Ho2Zn17 (R-3m) by r2SCAN → states at the Fermi level per eV per atom of its element (Ho 5d) 0.65, states at the Fermi level per eV per atom of its element (Zn 3d) 0.006
NiZn2 (Cmcm) by r2SCAN → states at the Fermi level per eV per atom of its element (Ni 3d) 0.48, states at the Fermi level per eV per atom of its element (Zn 3d) 0.007